DFT results

Within r²SCAN, rock salt AmS is found to have an ε2^inter(0.5 eV) of 20, an ε2^inter(0.75 eV) of 13, an ε2^inter(1 eV) of 9.1, an ε2^inter(1.25 eV) of 8.0, an ε2^inter(1.5 eV) of 12 and an ε2^inter(2 eV) of 6.7. Sc4GeSiN2 in P-6m2, No. 187 was studied in r²SCAN, where its ε2^inter(0.5 eV) equals 28, its ε2^inter(0.75 eV) equals 28, its ε2^inter(1 eV) equals 26, its ε2^inter(1.25 eV) equals 27, its ε2^inter(1.5 eV) equals 20 and its ε2^inter(2 eV) equals 15.